Relaxed structures from a DFT study of Mg on Hf's site next to Si on Hf's site in HfO2 (Pca21)

They can include metastable forms, forms that only their symmetry keeps from distorting, and reference structures, such as a clean host or a free molecule. Many lattices were held, and may come from another functional. Learned potentials proposed many of the starting structures, and made any amorphous part.

A supercell with the defect (46 Hf, 1 Mg, 96 O and 1 Si atoms, charge -1, net moment 1 μB), relaxed in HSE06:
144
Lattice="-5.2461 -10.0602 5.0588 -5.2461 5.0301 -10.1176 5.2461 -5.0301 -10.1176" pbc="T T T"
Hf -0.183 -1.142 -17.744
O -1.402 0.192 -16.43
O -1.602 -4.987 -16.295
O -0.715 -2.195 -15.926
Hf 0.197 -3.808 -15.15
Hf -2.445 -1.166 -15.18
Si -2.129 -6.121 -14.899
O -3.521 -5.231 -14.185
O -1.112 -4.96 -13.944
O -3.83 -0.199 -13.899
O -1.213 0.188 -13.9
O -1.906 -7.141 -13.429
O -4.511 -2.912 -13.356
O 0.689 -2.868 -13.356
O -1.893 -2.211 -13.407
O -4.51 -7.889 -13.304
Hf -2.828 -8.863 -12.674
Hf -2.768 -3.888 -12.694
Hf -5.423 -6.292 -12.623
Hf -0.102 -6.244 -12.596
Hf 2.476 -3.867 -12.617
Hf -0.177 -1.164 -12.63
Hf -2.815 1.191 -12.632
O -4.028 -5.218 -11.48
O -4.035 -10.245 -11.369
O -1.407 -9.871 -11.394
O 1.178 -5.199 -11.356
O 3.741 -4.955 -11.427
O -1.409 -4.845 -11.406
O -4.04 -0.179 -11.371
O -1.441 0.194 -11.376
O -0.723 -7.223 -10.854
O -5.943 -2.183 -10.862
O -3.331 -7.887 -10.825
O -5.955 -7.198 -10.813
O -3.332 -2.87 -10.847
O 1.903 -2.854 -10.84
O -0.725 -2.166 -10.845
O -3.355 2.216 -10.849
Hf -2.446 -11.21 -10.121
Hf -5.069 -8.899 -10.11
Hf 0.191 -8.912 -10.114
Hf -2.444 -6.208 -10.129
Hf 2.789 -6.21 -10.081
Hf -5.073 -3.863 -10.142
Hf 0.158 -3.843 -10.112
Hf -2.465 -1.178 -10.11
Hf -5.075 1.173 -10.08
O -3.849 -5.206 -8.9
O -1.229 -4.839 -8.862
O -1.203 0.181 -8.854
O -3.843 -10.249 -8.849
O -1.221 -9.867 -8.849
O 1.373 -5.213 -8.85
O 3.963 -4.854 -8.836
O -6.468 -4.836 -8.846
O -3.833 -0.194 -8.836
O -6.438 0.187 -8.777
O 0.718 -7.842 -8.381
O -7.128 -2.194 -8.35
O -1.939 -12.25 -8.345
O -4.553 -7.879 -8.311
O -7.169 -7.19 -8.3
O -1.931 -7.19 -8.315
O 3.336 -7.228 -8.305
O -4.564 -2.85 -8.29
O 0.708 -2.845 -8.319
O -1.919 -2.176 -8.315
O -4.532 2.171 -8.302
Hf -2.808 -8.886 -7.578
Hf -5.43 -6.209 -7.582
Hf -0.174 -6.206 -7.598
Hf -8.034 -3.858 -7.614
Hf -2.814 -3.851 -7.598
Hf 2.446 -3.888 -7.597
Hf -0.172 -1.171 -7.591
Hf -2.807 1.185 -7.58
Hf -0.219 -11.269 -7.541
Hf 2.416 -8.917 -7.536
Hf -5.473 -1.179 -7.53
O 0.972 -10.012 -6.521
O -4.088 -10.224 -6.324
O -1.524 -9.879 -6.296
O -4.031 -5.208 -6.349
O 1.199 -5.196 -6.32
O -9.242 -5.044 -6.306
O -6.647 -4.773 -6.315
O -1.427 -4.826 -6.321
O -4.101 -0.155 -6.307
O -1.427 0.184 -6.32
O -0.686 -12.238 -5.802
O -3.356 -7.861 -5.791
O 1.896 -7.821 -5.797
O -5.97 -7.172 -5.782
O -0.719 -7.211 -5.811
O 1.917 -2.86 -5.765
O -3.384 -2.817 -5.801
O -0.715 -2.181 -5.803
O -3.319 2.179 -5.775
O -8.199 -2.308 -5.735
O -6.018 -2.112 -5.606
Hf -5.082 -8.866 -5.051
Hf 0.177 -8.89 -5.082
Hf -2.437 -6.208 -5.07
Hf -7.744 -6.142 -5.052
Hf -2.406 -11.278 -5.042
Hf -5.06 -3.885 -5.04
Hf 0.173 -3.837 -5.037
Hf -2.427 -1.177 -5.03
Mg 0.058 -13.91 -4.919
O -3.801 -10.23 -3.8
O -1.111 -9.931 -3.785
O -3.832 -5.215 -3.824
O -1.195 -4.872 -3.785
O -6.467 -4.833 -3.798
O -3.774 -0.189 -3.769
O -1.163 0.185 -3.791
O -9.073 -5.255 -3.745
O -7.155 -7.215 -3.264
O -1.887 -7.233 -3.279
O -4.52 -2.88 -3.256
O -1.88 -2.198 -3.279
O -1.932 -12.239 -3.212
O -4.526 -7.883 -3.245
O 0.707 -2.835 -3.242
Hf -2.78 -8.897 -2.527
Hf -5.434 -6.207 -2.531
Hf -0.151 -6.234 -2.524
Hf -2.771 -3.862 -2.525
Hf -0.147 -1.116 -2.442
O -4.044 -10.245 -1.264
O -4.023 -5.229 -1.302
O -1.418 -9.874 -1.249
O -1.402 -4.849 -1.24
O -3.342 -2.845 -0.778
O -3.32 -7.89 -0.733
O -5.948 -7.201 -0.731
O -0.693 -2.182 -0.694
Hf -2.461 -11.236 0.006
Hf -5.069 -8.875 0.007
Hf -2.448 -6.211 0.007
O -3.799 -5.197 1.198
O -3.815 -10.23 1.264
O -4.497 -7.863 1.804
